DFT results

Ti-Nb-Mo-Co compound TiNbMoCo [F-43m, no. 216]; AM05; electronic DOS in a window of about ±0.4 eV centered on the Fermi energy: 0.711 states/eV per atom
Sr2CuCrO3S(100) surface [P4/nmm, no. 129], 9.7 Å thin film; sX-LDA; ionization potential (IP): 4.2 eV
In2Ga3PAs4 [Cm, no. 8], substitutional aluminum on the indium site (Al_In) (next to 3 As and 1 P), site fraction 1/6; AM05; calculated largest energy gap near the Fermi level: 0.337 eV; calculated highest occupied to lowest unoccupied eigenvalue gap: 0.337 eV
Ti3AuAl2 [P4/mmm], (110) surface, 6.0 Å film; HSE06; calculated band gap: 0.0 eV
Hf3Ti2W3C4 (hafnium titanium tungsten carbide) [P3m1, no. 156], neutral hafnium vacancy (V_Hf) (site 2 of 3), 48-atom host supercell; optPBE-vdW (remark: doubtful: the cells may differ in a second way, such as a distortion that only some of them made, so their differences needn't come from the stated change); electronic DOS in a window of about ±0.4 eV centered on the Fermi energy: 0.754 states/eV per atom
AgAl2Te4 (silver aluminum telluride) [P-42m, no. 111], neutral silver vacancy (V_Ag), 28-atom supercell, referenced to the pure elements; optB88-vdW (remark: doubtful: it includes the strain energy of another functional's geometry); E_f: -0.1 eV
Rh-Ag-Zn compound Rh2AgZn3 [P4/mmm, no. 123]; r²SCAN; calculated band gap: 0.0 eV
Ba3HfTi2O9 [P-3m1], neutral Ba vacancy (site 2 of 2), 30-atom cell, from the pure elements; LDA (remark: doubtful: it includes the strain energy of another functional's geometry); E_f: 9.5 eV
Ba2Ag2S2Se(001) surface [C2/m, no. 12], 17.8 Å thin film; r²SCAN; surface energy per unit area: 0.3 J/m2
Rb2CoO3 [Cmce], (110) surface, 7.8 Å film; PBEsol (remark: not the ground state); maximum local spin moment: 2.323 Bohr magnetons
La-Ga-Sn compound La4GaSn3 [Pmm2, no. 25], substitutional lead on the gallium site (Pb_Ga), site fraction 1/4; r²SCAN; a-axis length: 4.417 angstrom; b lattice parameter: 4.815 angstrom; c: 11.93 angstrom; mean dopant-site bond length (CN = 2): 3.101 angstrom; ΔV/V (per-atom volumes): 0.969 %
ZnInAsTe(11-20) surface [R3m, no. 160], 6.4 Å thin film; HSE06; conduction band minimum below the vacuum level: 4.1 eV
L12 Ni3Sn [Pm-3m], Ge substituting for Ni, 1 in 24; PBEsol; substitution energy E_sub: 0.7 eV
CoPdNi2Te6 [R3], Cu substituting for Ni (next to 1 Pd and 6 Te), 1 in 6; PBEsol; substitution energy E_sub: 0.5 eV
SrNiF6 [R-3m], (11-20) surface, 3.6 Å film; PBEsol+U; ionization potential (IP): 8.7 eV
Ni2SnAs (nickel tin arsenide) [Pmmn, no. 59], (001) surface, 19.5 Å thin film; mBEEF; work function Φ: 4.6 eV
TaMo7N8 (tantalum molybdenum nitride) [Cm, no. 8], substitutional phosphorus on the nitrogen site (P_N) (site 5 of 6), site fraction 1/16; GAM; electronic DOS in a window of about ±0.4 eV centered on the Fermi energy: 0.437 states/eV per atom
Pd3Au3Ag3In5Sn [R3, no. 146]; HSE06; electronic DOS in a window of about ±0.4 eV centered on the Fermi energy: 0.321 states/eV per atom
Cs3OsO4 (cesium osmium oxide) [I4/mmm, no. 139], neutral oxygen vacancy (V_O), 32-atom host supercell; HSE06; electronic DOS in a window of about ±0.4 eV centered on the Fermi energy: 0.147 states/eV per atom; spin polarisation of the electronic states near the Fermi level: 68.11 %; total spin magnetic moment of the cell: 6 Bohr magnetons; maximum local spin moment: 0.941 Bohr magnetons
Y3Te2S2 [P-1, no. 2], neutral yttrium vacancy (V_Y) (next to 4 S and 2 Te), 35-atom host supercell; SOGGA; electronic DOS in a window of about ±0.4 eV centered on the Fermi energy: 0.182 states/eV per atom
Zr4SnC2Sb [P-6m2, no. 187], neutral zirconium vacancy (V_Zr) (site 2 of 2), 32-atom host supercell; HSE06; electronic DOS in a window of about ±0.4 eV centered on the Fermi energy: 0.355 states/eV per atom
V4Mn7NiGa4 [P-43m]; PBEsol (remark: doubtful); reflectivity R(λ = 589 nm): 62.28 %; refractive index at 589 nm: 5.054; extinction coefficient κ (λ = 589 nm): 4.116; refractive index at 193 nm: 1.300; extinction coefficient κ (λ = 193 nm): 2.005
HfZr3Sb2P2 [P3m1], S substituting for P (next to 3 Hf and 3 Zr), 1 in 8; HSE06; substitution energy E_sub: 0.0 eV
NiO2F [C222_1, no. 20]; MS-PBEl (remark: doubtful: a missing or small moment may come from starting with too little spin, or none); electronic DOS in a window of about ±0.2 eV centered on the Fermi energy: 0.527 states/eV per atom
Ba3SiI2 [Fddd, no. 70], substitutional tin on the silicon site (Sn_Si), site fraction 1/4; HSE06; calculated largest energy gap near the Fermi level: 0.662 eV; calculated highest occupied to lowest unoccupied eigenvalue gap: 0.662 eV
U2N2Te [I4/mmm, no. 139]; r²SCAN; electronic DOS in a window of about ±0.4 eV centered on the Fermi energy: 0.770 states/eV per atom; spin polarisation of the electronic states near the Fermi level: 99.19 %; maximum local spin moment: 1.958 Bohr magnetons
Ta-Cr compound Ta5Cr [C2/m, no. 12]; r²SCAN; a-axis length: 10.29 angstrom; b lattice parameter: 3.199 angstrom; c: 6.536 angstrom; calculated density: 15.54 g/cc; nearest-neighbor distance averaged over all atoms: 2.726 angstrom; angle between the a and c axes of the conventional cell: 108.2 deg
Ca2AlO4 (calcium aluminum oxide) [I4/mmm, no. 139]; HSE12; electronic DOS in a window of about ±0.4 eV centered on the Fermi energy: 0.398 states/eV per atom
AcTlSe2 (actinium thallium selenide) [R-3m, no. 166], (11-20) surface, 6.8 Å thin film; PET-MAD-S 1.6 (machine-learned potential); surface energy per unit area: 0.7 J/m2
alpha-PbO2-type TiO2, substitutional tin on the titanium site (Sn_Ti), site fraction 1/8; HSE06; a-axis length: 4.558 angstrom; b lattice parameter: 5.527 angstrom; c: 4.919 angstrom; mean dopant-site bond length (CN = 6): 2.046 angstrom; ΔV/V (per-atom volumes): 2.151 %
UPAs [P4/nmm, no. 129]; MVS; magnetic moment per atom: 0.6 μB per atom
RuCo2PtAl4 [C2/m], Ni substituting for Co, 1 in 8; HSE06; electronic DOS in a window of about ±0.4 eV centered on the Fermi energy: 0.197 states/eV per atom